First-principles data

When the 193Ir Mössbauer spectrum of W2IrPt (Pmm2) is calculated with r2SCAN, the isomer shift against Ir metal (Ir) is 0.76 mm/s. When the 193Ir Mössbauer spectrum of NiIr (R-3m) is calculated with r2SCAN, the isomer shift against Ir metal (Ir) is 0.70 mm/s. We ran r2SCAN on the 193Ir Mössbauer parameters of CaYIr4 (F-43m, cubic) and found that its isomer shift against Ir metal (Ir) is 1.18 mm/s. When the 193Ir Mössbauer parameters of Ca2Rh3Ir2B4 (Fmmm, orthorhombic) is calculated with r2SCAN, the isomer shift against Ir metal (Ir) is -0.16 mm/s. When the 193Ir Mössbauer spectrum of TiTaCrIr (F-43m) is calculated with r2SCAN, the isomer shift against Ir metal (Ir) is 1.94 mm/s and the quadrupole splitting (Ir) is 0.00 mm/s. We ran r2SCAN on the 193Ir Mössbauer parameters of Fe3Ir (P4/mmm, tetragonal) and found that its isomer shift against Ir metal (Ir) is 0.70 mm/s. When the 193Ir Mössbauer parameters of Hf3NiIr2ZnAl2 (Amm2, orthorhombic) is calculated with r2SCAN, the isomer shift against Ir metal (Ir) is 1.84 mm/s. When the 193Ir Mössbauer spectrum of YIrGa6 (P4/mmm) is calculated with r2SCAN, the isomer shift against Ir metal (Ir) is 0.30 mm/s. When the 193Ir Mössbauer parameters of MgPtIrO6 (P-31c, trigonal) is calculated with r2SCAN, the isomer shift against Ir metal (Ir) is 0.64 mm/s. When the 193Ir Mössbauer spectrum of Ce3Ir2B2N3 (I4/mmm) is calculated with r2SCAN, the isomer shift against Ir metal (Ir) is 0.82 mm/s. We ran r2SCAN on the 193Ir Mössbauer spectrum of Li2IrF6 (P42/mnm) and found that its isomer shift against Ir metal (Ir) is -1.62 mm/s. We ran r2SCAN on the 193Ir Mössbauer spectrum of Ir2Pt (I4/mmm) and found that its isomer shift against Ir metal (Ir) is -0.13 mm/s. When the 193Ir Mössbauer spectrum of La3RhIr2Sn3 (P-62m) is calculated with r2SCAN, the isomer shift against Ir metal (Ir) is 1.07 mm/s. We ran r2SCAN on the 193Ir Mössbauer spectrum of La8IrAg2 (C2/m) and found that its isomer shift against Ir metal (Ir) is 2.44 mm/s. We ran r2SCAN on the 193Ir Mössbauer parameters of Ni4IrGa5 (P4/mmm, tetragonal) and found that its isomer shift against Ir metal (Ir) is -0.94 mm/s. We ran r2SCAN on the 193Ir Mössbauer parameters of La2IrPd3In2 (P3m1, trigonal) and found that its isomer shift against Ir metal (Ir) is 0.71 mm/s. We ran r2SCAN on the 193Ir Mössbauer parameters of Ir2MnGa (P4/mmm, tetragonal) and found that its isomer shift against Ir metal (Ir) is -0.63 mm/s. When the 193Ir Mössbauer parameters of Ca8Mg2Ir (C2/m, monoclinic) is calculated with r2SCAN, the isomer shift against Ir metal (Ir) is 1.99 mm/s. We ran r2SCAN on the 193Ir Mössbauer spectrum of Ca2Ir3Ge (R-3m) and found that its isomer shift against Ir metal (Ir) is 0.49 mm/s. We ran r2SCAN on the 193Ir Mössbauer parameters of Sc2IrAu (P4/mmm, tetragonal) and found that its isomer shift against Ir metal (Ir) is 1.30 mm/s. When the 193Ir Mössbauer parameters of Hf6IrGa2 (P-62m, hexagonal) is calculated with r2SCAN, the isomer shift against Ir metal (Ir) is 2.59 mm/s. When the 193Ir Mössbauer parameters of Ti2Ni2IrPdAl2 (P-4m2, tetragonal) is calculated with r2SCAN, the isomer shift against Ir metal (Ir) is 1.43 mm/s. We ran r2SCAN on the 193Ir Mössbauer parameters of Mg3IrAg2In3 (P-62m, hexagonal) and found that its isomer shift against Ir metal (Ir) is -0.30 mm/s. When the 193Ir Mössbauer parameters of TiNi2Ir (P4/mmm, tetragonal) is calculated with r2SCAN, the isomer shift against Ir metal (Ir) is 1.34 mm/s.